[PET-OMat-S (machine-learned potential)] Hf3P2SeS2 [#38] (remark: doubtful: the cell and its end members may not have kept one structure): enthalpy of mixing ΔH_mix from the P-62m end members Hf3P2S3 and Hf3P2Se3 = 0.655 meV atom⁻¹
[GGA-PBE] Hf3P2Se2S [Amm2] (remark: doubtful: the cell and its end members may not have kept one structure): enthalpy of mixing ΔH_mix from the P-62m end members Hf3P2S3 and Hf3P2Se3 = -0.050 meV atom⁻¹